DFT results

## interstitial Y in amorphous SiO2, total charge +3, EF halfway between the band edges, sample mean over cells with the metal at each cell's lowest-energy site
DD-PBE0 on r2SCAN geometries results
remark: not checked against measurements; a learned potential made the glass
solution energy (atomic Y reference): -4.99 eV

## Si (Fd-3m), pure shear stress on the (111) plane in the [1-10] direction
PBEsol results
remark: the same calculation in r2SCAN missed its lab check
ideal shear strength (first maximum of the true stress): 7.64 GPa

## ZB ZnO containing 58.3% magnesium (cation basis), fully relaxed, single Mg28Zn20O48 SQS
PBEsol results
remark: the same calculation in HSE06 missed its lab check
calculated E_gap (counting any defect levels): 1.98 eV

## homogeneous gas reaction in which Co(CH2CHCH2)(CO)2 oxidatively adds H2O to afford CoH(CH2CHCH2)(OH)(CO)2
ωB97X-D3(BJ) results
remark: a species has a lower, rearranged form
Hirshfeld partial charge on Co in the reaction product: 0.06 e

## a single N adatom on Cu(100)
transition-state theory on PBEsol with r2SCAN+rVV10's prefactor results
remark: the same calculation in r2SCAN+rVV10 missed its lab check on barriers
surface-diffusion hop rate per path, lowest-barrier direction, 25 °C: 4.7e-17 s⁻¹
surface-diffusion hop rate per path, lowest-barrier direction, 100 °C: 3.6e-11 s⁻¹
surface-diffusion hop rate per path, lowest-barrier direction, 250 °C: 0.00018 s⁻¹
surface-diffusion hop rate per path, lowest-barrier direction, 400 °C: 0.96 s⁻¹

## dangling bond on an N atom bonded to two Si, near the Si3N4–Si(001) interface, 0.0 Å into the Si from interface 2, total charge +1, reaction: N-H + H on an anion → bare N + H2
r2SCAN results
remark: one path at one site in one model; more than one step, with one saddle converged; only H's modes are counted, with one too many at the saddle; not checked against measurements
ZPE correction to Ea,fwd with ordinary hydrogen (protium): -0.197 eV
zero-point energy contribution to the forward reaction barrier for deuterium: -0.140 eV
zero-point energy correction to the reverse barrier for hydrogen: -0.049 eV
zero-point shift of the backward barrier, ²H: -0.035 eV
ΔZPE of reaction for H: -0.148 eV
reaction-energy shift from zero-point motion for ²H: -0.105 eV

## the reactant complex of the gas-phase ligand exchange WOF4 + Zn(C2H5)2 → WO(C2H5)F3 + Zn(C2H5)F, singlet
ωB97X-D3(BJ) results
W–F distance (bond broken in the reaction): 1.89 Å
MBO of the W–F bond that breaks in the reaction: 0.87
Zn–C distance (bond broken in the reaction): 2.00 Å
MBO of the Zn–C bond that breaks in the reaction: 0.78
distance between the W and C atoms that become bonded in the reaction: 2.75 Å
Mayer bond order (MBO) of the W–C bond created during the reaction: 0.22

## O-covered Ir(111) (0.25 ML, fcc sites, 2×2), reacted CF3COOH (split into C2F3O2 (on Ir) and H (on O)), adsorbate coverage of 0.98 per nm²
r2SCAN on r2SCAN+rVV10 geometries results
remark: other products may be lower
work function of the adsorbate-covered surface: 5.76 eV

## titanium silicide (TiSi2) (Fddd), (113) face, outer planes as cut: Ti/Ti/Si/Si at depths of 0.0/0.6/0.8/1.4 Å, axes: 4.8 × 8.3 × 8.5 Å
rev-vdW-DF2 results
remark: not checked against measurements
surface energy per unit area (at mid-range chemical potentials): 2.78 J m-2
surface energy per unit area (Si-poor limit): 2.74 J m-2
surface energy per unit area (Si-rich limit): 2.82 J m-2

## wurtzite GaN with La on 33.3% of the cation sites, (0001) film at -2% biaxial strain, one quasi-random Ga32La16N48 cell, single domain
r2SCAN+rVV10 results
C33 (clamped-ion): 322 GPa

## low-density a-InGaZnO4 model with ρ = 5.53 g·cm⁻³, O atom (bonded to 1 In, 1 Ga and 2 Zn; 3.22 Å from the defect) at an O vacancy (charge +2; the missing O was bonded to 2 In and 1 Ga; nearest metals In at 2.4 Å, In at 2.5 Å, Ga at 2.9 Å, Ga at 3.0 Å and Zn at 3.1 Å)
r2SCAN results
remark: such values missed their lab check; a learned potential made the glass
¹⁷O quadrupolar coupling constant C_Q: -2.25 MHz
asymmetry parameter η of the electric field gradient tensor: 0.74

## adsorbed AlI4 on the Al-terminated γ-TiAl(110) surface
r2SCAN+rVV10//rev-vdW-DF2 results
remark: the same calculation in rev-vdW-DF2 missed its lab check; the slab's lower magnetic state isn't used
formation energy referenced to solid Al and gas-phase HI and H2: -6.09 eV

## W (110), bare, reaction C5H13O2Si* → C3H7* + C2H6O2Si* at a full inhibitor layer of trimethoxy(propyl)silane (bound by Si(nPr)(OMe)3 → SiC5H13O2* + CH2O* + ½ H2; 2.0 per nm²), cell footprint 1.48 nm²
rev-vdW-DF2//r2SCAN+rVV10 results
remark: r2SCAN+rVV10 missed its lab check on layers' densities and losses; the products may lie far above their lowest places
energy of reaction to the adsorbed products: 1.08 eV

## BHOC(CF3)(CHC(CF3)(O))(a) → BOC(CF3)(CHC(CF3)(O))(a) + H(a) on ruthenium(0001)
harmonic transition-state theory on RPBE//rev-vdW-DF2 results
log10(k1/s⁻¹), forward step, T = 200 °C: 11.5
log10(k1/s⁻¹), forward step, T = 300 °C: 11.9
log10(k1/s⁻¹), forward step, T = 400 °C: 12.1
log10 kb (s⁻¹ per site, unit coverages) at 300 °C: 11.7

## an isolated pair of neutral He and Br atoms, lowest electronic state found, relative to the separate atoms
scalar-relativistic MP2 results
remark: not checked against measurements
V(r = 0.7 Å): 61.99 eV
V(r = 0.8 Å): 38.39 eV
V(r = 0.9 Å): 25.06 eV
V(r = 1 Å): 17.24 eV
V(r = 1.1 Å): 12.04 eV
V(r = 1.2 Å): 8.506 eV

## O-vacancy defect in an a-Ga-Zn-O film composition of Ga:Zn = 5:1 (atomic), average over sites
HSE06 (relaxed in HSE06) + transition-state theory with r2SCAN prefactors results
remark: a learned potential made the glass; not checked against measurements
order of magnitude (log10) of the per-second rate of the vacancy's lowest-barrier move at 100 °C, charge state +2: 3.0
order of magnitude (log10) of the per-second rate of the vacancy's lowest-barrier move at 250 °C, charge state +2: 5.9
order of magnitude (log10) of the per-second rate of the vacancy's lowest-barrier move at 400 °C, charge state +2: 7.5